Crystal  Space group  Case  Theory  Remark  Result
Nb-doped Cu(100) (one substitutional Nb in the topmost layer)  -  -  BEEF-vdW on rescaled rev-vdW-DF2 geometries  the same calculation in rev-vdW-DF2 missed its lab check on pure metals  E_f(Nb_Cu) with respect to solid Nb and Cu 1.98 eV; impurity segregation energy, E(this site) − E(same site type 5.4 Å deep) 0.83 eV
CH3CCHCCH2* → CH3CCHCCH* + H* on the Al-terminated NiAl(100) surface  -  -  rev-vdW-DF2  not checked against measurements  reaction energy with each species adsorbed separately 0.05 eV
bare Ta(110)  -  C atom (in C5O5W; bonded to O and W; one of 2 alike) of reacted W(CO)6 (split into C5O5W (on Ta) and CO (on Ta)), coverage 0.81 per nm²  PBEsol ΔSCF on r2SCAN+rVV10 geometries  its lab check passed, but had no case like this; other products may be lower  binding energy of the C 1s photoemission line (zero at the Fermi level, calibrated using one measured line) 285.74 eV
bare Ge(100), with buckled dimers (p(2×2))  -  S atom (bonded to 2 H, and to Ge of the surface) of intact adsorbed H2S, coverage 0.78 per nm²  HSE06 ΔSCF on r2SCAN+rVV10 geometries  not checked against measurements; less sure, as electrons probably drifted into a level that the hole pulls down  S 2p3/2 core-level shift with respect to S bound to 2 H atoms in gaseous H2S -0.92 eV
adsorbate-free Pd(111) surface  -  ordered monolayer of the thiol C12H26S (R-SH → RS* + ½ H2, R = dodecyl), 3.81 molecules per nm², 1 per cell  r2SCAN+rVV10 on rev-vdW-DF2 geometries  not checked against measurements; r2SCAN+rVV10's magnetism here may be an artefact  ΔE_rxn per molecule (vs uncoated surface + gas, negative if favourable) -2.82 eV; substrate workfunction (WF) before SAM deposition 5.35 eV
H-rich nitride or polysilazane cluster SiH2(NH2)-H: Si-H bond cleavage by aqueous OH⁻  -  3 further explicit waters, etchant at 1 mol/L, associative path  ωB97M-V/C-PCM//B3LYP-D4  this method missed its lab check  Gibbs free energy barrier at 25 °C (largest rise from the reactants or any preceding minimum) 44.4 kJ mol⁻¹; log10 of the reaction rate per bond in 1/s from the Eyring equation at 25 °C with 1 M etchant 5.0
(10-10) surface of wurtzite ZnO, originally clean, then Cl-substituted (O replaced by 2 Cl, 1.5 per nm²)  -  recoil ejection of Zn from the surface, kick along the outward normal to the Zn atom, which has 2 Zn-O and 2 Zn-Cl bonds to the surface and lies 2.85 Å below the highest atom, 1.34 nm² cell at 0 K, one trajectory after a recoil of 13.85 eV, the departing fragment being the kicked atoms with any ligands that hung on them, less any that have broken away  r2SCAN molecular dynamics  -  sum of the atomic-sphere magnetic moments of the departing fragment at 67.82 fs 0.00 Bohr magnetons; sum of the atomic-sphere magnetic moments of the departing fragment at 81.35 fs 0.17 Bohr magnetons; sum of the atomic-sphere magnetic moments of the departing fragment at 93.7 fs 0.22 Bohr magnetons; sum of the atomic-sphere magnetic moments of the departing fragment at 110.21 fs 0.24 Bohr magnetons; sum of the atomic-sphere magnetic moments of the departing fragment at 128.18 fs 0.27 Bohr magnetons; sum of the atomic-sphere magnetic moments of the departing fragment at 147.98 fs 0.27 Bohr magnetons
diamond cubic silicon  -  S_Si-F_i, charge 0, spin 1/2, about Cs symmetry, nucleus: Si with 4 Si at 2.36 to 2.37 Å, 5.88 Å from the atom with the most spin, mean of 3 alike  HSE06  probably depends on the cell's size; sensitive to the k-mesh; the isotropic part lacks core polarization  weakest principal silicon-29 hyperfine coupling -19.9 MHz; intermediate-magnitude principal value of the ²⁹Si hyperfine tensor -20.0 MHz; ²⁹Si HF tensor principal value Aii (largest in magnitude) -20.9 MHz
amorphous oxide of Ga and Zn in the atomic ratio 1:5  -  Zn atom (bonded to 4 O; 3.53 Å from the defect) at an O vacancy holding one H (charge +1; as H on metal; the missing O was bonded to 1 Ga and 2 Zn; nearest metals Ga at 1.8 Å, Zn at 1.9 Å, Zn at 2.4 Å, Zn at 3.3 Å and Zn at 3.6 Å)  HSE06 on r2SCAN geometries  such values missed their lab check; a learned potential made the glass  ⁶⁷Zn NQCC (C_Q) -23.7 MHz
the reaction AlH3(N(CH3)3)* → AlH2(N(CH3)3)* + H* on Al-terminated Al3Ti(110) precovered with 7.1 Br per nm²  -  1.4 nm² cell  harmonic transition-state theory on optB88-vdW//rev-vdW-DF2  the same calculation in rev-vdW-DF2 missed its lab check on clean surfaces' barriers; the layer has a lower arrangement that the search missed; the surface itself rearranges; the layer rearranges into a higher form than its reference, and a lower one may exist; the search may have missed a lower arrangement of the layer; may include a further rebuilding of the surface; may be too fast, as any rise to the separated fragments isn't counted  log10(sr) at 300 °C, with sr the reactive sticking coefficient without blocking by the layer 0.0
theta-Al2O3  C2/m  He migration by the interstitial mechanism, path: the lowest for long-range travel along one line, charge 0  r2SCAN  not checked against measurements  activation energy for migration under hydrostatic strain, volume change -1.5% 0.897 eV; activation energy for migration under hydrostatic strain, volume change +1.5% 0.807 eV; diffusion barrier at +2% equibiaxial strain in the (001) plane 0.727 eV; activation energy for migration with uniaxial stress along [100] giving -1% strain 0.870 eV; activation energy for migration with uniaxial stress along [100] giving +1% strain 0.828 eV
silicon-doped Hf0.75Zr0.25O2 in the polar Pca2_1 phase, Si on 6.25% of cation sites  -  stress-free, one quasi-random Hf23Zr7Si2O64 cell, uniform polarization reversal with oxygen crossing the cation planes, through Pbcm  HSE06 on r2SCAN+rVV10 geometries  not checked against measurements  ferroelectric switching barrier 210.4 meV per formula unit
initially bare monoclinic HfO2(-111), then modified (O replaced by 2 F: 5.3 per nm²)  -  recoil ejection of HfF from the surface, kick along the outward normal to the group HfF as a whole, which has 3 Hf-O and 4 Hf-F bonds to the surface and whose Hf lies 1.86 Å below the highest atom, 1.31 nm² cell at 0 K, one trajectory after a recoil of 20.54 eV, the departing fragment being the kicked atoms with any ligands that hung on them, less any that have broken away  r2SCAN molecular dynamics  may be off, as the trajectory didn't conserve energy well  sum of the atomic-sphere magnetic moments of the departing fragment at 13.13 fs 0.00 Bohr magnetons; sum of the atomic-sphere magnetic moments of the departing fragment at 23.66 fs 0.00 Bohr magnetons; sum of the atomic-sphere magnetic moments of the departing fragment at 37.04 fs 0.00 Bohr magnetons; sum of the atomic-sphere magnetic moments of the departing fragment at 51.36 fs 0.00 Bohr magnetons; sum of the atomic-sphere magnetic moments of the departing fragment at 68.49 fs 0.00 Bohr magnetons; sum of the atomic-sphere magnetic moments of the departing fragment at 88.5 fs 0.00 Bohr magnetons
amorphous oxide of Ga and Zn in the atomic ratio 5:1  -  O atom (bonded to 3 Ga and 1 Zn; 3.95 Å from the defect) at an O vacancy with one H 2.9 Å away (charge -1; as H on metal; the missing O was bonded to 3 Ga; the metals nearest to the vacant site are Ga at 1.6 Å, Ga at 1.6 Å, Ga at 2.1 Å, Ga at 3.4 Å and Ga at 3.4 Å)  LAK on r2SCAN geometries  such values missed their lab check; a learned potential made the glass; metals trap two of the electrons  C_Q(¹⁷O) 3.39 MHz
fully OH-capped 4H-SiC(0001) surface, one OH per topmost Si  -  ordered monolayer of the silanetriol C10H7F17O3Si (O-H* + R-Si(OH)3 → O-Si(OH)2R* + H2O, R = 1H,1H,2H,2H-perfluorodecyl), 3.49 molecules per nm², 2 per cell  optB88-vdW on rev-vdW-DF2 geometries  this kind of calculation missed its lab check; on the hexagonally stacked one of this polytype's two terraces; such changes were mostly too negative; the silanes aren't cross-linked; the uncoated slab has two close forms, which differ in work function  coating-induced work function change Δφ from the vacuum level shift under flat-band conditions 0.91 eV
diffusion of the pair of substitutional Co and a vacancy on Rh sites in bulk CsCl-type RhAl  -  -  PBEsol  not checked against measurements  energy barrier for migration 3.63 eV
elementary step *OH → *H + *O on Ir(100)  -  -  rev-vdW-DF2  -  length of the breaking O-H bond in the transition state 1.40 Å; absolute value of the transition-state imaginary frequency, frozen slab 1423 cm-1; q_ads(TS), net Bader charge -0.60 e; ZPE(TS) − ZPE(reactant state) -0.21 eV
near-interface Si DB (three Si back bonds) with extra O in HfSiO4/Si(001)  -  0.6 Å into the Si from interface 2, the lower (001) face of Si against HfSiO4  HISS  one site in one model; a metastable level in HSE06; a lower structure may be missing; the passivant also bonds to other atoms; the defect moves or rebonds away from this site; its rebonding leaves an atom further out short of a bond; the same calculation in HSE06 missed its lab check  ε(+1/0) − E_VBM, Si 0.59 eV
amorphous In-Ga-Zn oxide (In:Ga:Zn = 5:1:3)  -  O atom (bonded to 1 In and 2 Ga; 2.80 Å from the defect) at interstitial H (charge +1; as a hydroxyl; nearest metals Ga at 2.3 Å, In at 2.5 Å, Ga at 2.8 Å, In at 2.9 Å and Zn at 3.0 Å)  r2SCAN  such values missed their lab check; a learned potential made the glass; includes a lasting rearrangement of the glass  C_Q(¹⁷O) 4.33 MHz; asymmetry ηQ of the quadrupole coupling tensor 0.18
SiHCl3* → SiHCl2* + Cl* on NbSi2(10-12), Si-terminated, 3.9 N(CH3)2 nm⁻² precoverage  -  1.53 nm² cell  r2SCAN+rVV10//rev-vdW-DF2  not checked against measurements; the surface itself rearranges; the layer rearranges into a higher form than its reference, and a lower one may exist  reaction energy with each species adsorbed separately -0.24 eV
dinickel silicide  Pnma  point defect Zr_Ni, the lowest of the inequivalent sites  r2SCAN  -  partial charge on zirconium from Bader analysis 1.54 e; μ(Zr) 0 Bohr magnetons; Ω_rel 15.0 Å³; d_min(Zr-Si) 2.60 Å; d_min(Zr-Ni) 2.62 Å
a free-standing (112) film of 8 cation layers cut from tetragonal (P42/nmc) Hf0.5Zr0.5O2  -  indexed on a 3.6 × 3.6 × 5.2 Å cell, Hf and Zr in alternate planes, at -1.5% biaxial strain, bare  r2SCAN+rVV10  this method missed its lab check  relative change in interlayer spacing from the bulk value for cation layers 1 and 2 (layer 1 at the surface, mean of the two faces) -14.1 %; relative change in interlayer spacing from the bulk value for cation layers 2 and 3 (layer 1 at the surface, mean of the two faces) 6.8 %; relative change in interlayer spacing from the bulk value for cation layers 3 and 4 (layer 1 at the surface, mean of the two faces) 4.9 %; relative change in interlayer spacing from the bulk value for cation layers 4 and 5 (layer 1 at the surface, mean of the two faces) -2.8 %
a-In–Ga–Zn–O with cation ratio In:Ga:Zn = 1:3:2  -  O atom (neighbours Ga at 1.87 Å (which has 4 O), Ga at 1.95 Å (5 O), Zn at 1.96 Å (4 O)), defect-free, quenched sample 6, 1 eV broadening, energy scale calibrated to ZnO's measured peak  r2SCAN with half a core hole  such values missed their lab check; a learned potential made the glass  X-ray absorption onset E_onset at the O K edge (0.25 Mb criterion) 532.44 eV; absorption-weighted mean photon energy ⟨E⟩ at the O K edge from 528 to 548 eV 538.76 eV; position of the 1st of 3 absorption peaks at the O K edge 535.0 eV; O K-edge absorption peak energy (2nd of 3 peaks) 537.1 eV; position of the 3rd of 3 oxygen K-edge X-ray absorption peaks 539.5 eV
an O vacancy near the interface of orthorhombic HfO2(100) on amorphous SiO2  -  3.0 Å into the orthorhombic HfO2 from interface 1, total charge +1, reaction: H in the O vacancy → the vacancy + H on a nearby anion  r2SCAN + transition-state theory with a kT/h prefactor  one path at one site in one model; not checked against measurements  lg(kf/s⁻¹), ZPE-corrected, at 125 °C -26.6; lg(kf/s⁻¹), ZPE-corrected, at 400 °C -10.2; log10(k_reverse [s⁻¹]) at 125 °C, incl. ZPE -0.3; log10(k_reverse [s⁻¹]) at 400 °C, incl. ZPE 5.3
Co-doped Ru(10-11) (one substitutional Co in the topmost layer)  -  -  rev-vdW-DF2  this method missed its lab check on pure metals  substitution energy E_sub (Co from FM bulk Co, Ru to bulk Ru) 0.03 eV
GaN(10-10) with 1 ML NH2 atop surface Ga and 1 ML H atop surface N (one per site)  -  band of the N-H stretch of weakly hydrogen-bonded NH bonded to Ga and Si (one mode per cell) at the reacting site after the step N-H* + SiMe3(NMe2) → N-SiMe3* + HNMe2, 1.0 nm² cell  PBEsol  not checked against measurements; another conformer than in r2SCAN+rVV10; the product may have lower forms; rough, from few k-points  IR intensity per cell summed over both in-plane directions 24 km/mol
K on Ta's site in amorphous Ta39Al14N47  -  mean over sites  RPBE on r2SCAN geometries  not checked against measurements; a learned potential made the glass; some hops don't start from their lowest state; some hops differ from the host atom's; only 2 sites gave a value; sites were chosen for an easy hop of the host's atom  dopant–vacancy pair binding energy, adjacent Ta vacancy, positive if attractive -0.08 eV
alpha-quartz SiO2  P3221  S on O's site next to interstitial Na, charge 0, spin 1/2, about C1 symmetry, nucleus: Si with 3 O at 1.69 to 1.73 Å and 1 S at 2.24 Å, with the most spin  PBEsol on HSE06 geometries  the isotropic part lacks core polarization  ²⁹Si isotropic hf coupling (Axx + Ayy + Azz)/3 -1267 MHz; axial component b of the ²⁹Si hyperfine tensor (A∥ = a + 2b) -39.4 MHz
the aqueous cleavage of the Si-C bond of Si(OH)2-CH2 in the ring Si(OH)2CH2(SiH2CH2) (a cluster model of SiC or SiCO) by HF2⁻  -  3 further explicit waters, etchant at 1 mol/L, associative path  r2SCAN-D4/SMD//B3LYP-D4  this method missed its lab check  Gibbs free energy of the reactant complex relative to the separated reactants at 25 °C 8.8 kJ mol⁻¹; free energy of the Si–F bond-forming transition state TS1 relative to the isolated reactants at 25 °C 50.5 kJ mol⁻¹; G_rel of the intermediate (adduct, 25 °C, separated reactants as reference) 47.5 kJ mol⁻¹; Gibbs energy at 25 °C of the second activated complex (Si–C bond scission and 2 hydrogen transfers) taking the separated reactants as zero 69.2 kJ mol⁻¹; Gibbs free energy of the product complex relative to the separated reactants at 25 °C -167.3 kJ mol⁻¹
the reaction Ni(EtCp)2* → Ni(EtCp)* + (EtCp)* on Ni/Si-terminated NiSi(111) precovered with 2.6 N(CH3)2 per nm²  -  1.54 nm² cell  harmonic transition-state theory on rev-vdW-DF2  this method missed its lab check on clean surfaces' barriers; a lower path may have been missed; any barrier to entering the layer is left out; only an estimate, as no saddle converged; may be too fast, as any rise to the separated fragments isn't counted  log10(sr) at 300 °C, with sr the reactive sticking coefficient without blocking by the layer -6.8
ZnF2(110) carrying one additional ZnF2 formula unit  -  reaction Zn(HCOO)* + F* → ZnF(HCOO)(g) at the added Zn atom (originally bonded to 5 F), 1.65 nm² cell  ωB97M-V//r2SCAN+rVV10  not checked against measurements  desorption energy of the etching product 2.83 eV
silicon nitride wet-etch step in which H2O cleaves the Si-N bond of the model cluster Si(NH2)2(OH)-NHSiH3 in aqueous solution  -  2 further explicit waters, in pure water, associative path  ωB97M-V/SMD//B3LYP-D4  this method missed its lab check; in ωB97M-V/SMD it lies below a neighboring minimum, so is no barrier from that side  ΔG(separated reactants → H-transfer TS3) at 25 °C 32.9 kJ mol⁻¹